Simulation summary

Within r²SCAN, tetragonal CuGaSe<sub>4</sub>Si [I-4, #82] is found to have a lattice dilation term of the bandgap temperature coefficient at room temperature of -0.12 meV/K, a lattice expansion contribution to the zero-point renormalization of the band gap of -19 meV and a band gap shift at room temperature due to zero-point and thermal lattice expansion of -41 meV.